First-principles data

With B2GP-PLYP-D3(BJ)//ωB97X-D3(BJ), we obtain for the gas-phase dissociative ionization e⁻ + Ir(C5Me5)(cod) → Ir(cod) + C5Me5⁺ + 2 e⁻ (cod: 1,5-cyclooctadiene) (remark: not checked against measurements) a thermochemical reaction threshold ΔE(0 K) of 12.17 eV.

Calculations on the gas-phase ion-pair formation e⁻ + Sb(CF3)3 → Sb(CF3)2⁻ + CF3⁺ + e⁻ with ωB97M-V//ωB97X-D3(BJ) (remark: not checked against measurements) yield a thermochemical reaction threshold ΔE(0 K) of 8.80 eV.

Calculations on the gas-phase dissociative electron attachment e⁻ + EtNH2 → CH2NH2 + CH3⁻ (parent molecule: ethylamine) with ωB97M-V//ωB97X-D3(BJ) (remark: not checked against measurements) yield a thermochemical reaction threshold ΔE(0 K) of 3.42 eV.

With ωB97M-V//ωB97X-D3(BJ), we obtain for the reaction HCNH(g) + e⁻ → HCN⁺(g) + H(g) + 2e⁻ (parent molecule: iminomethyl radical) (remark: not checked against measurements) a thermochemical reaction threshold ΔE(0 K) of 14.16 eV.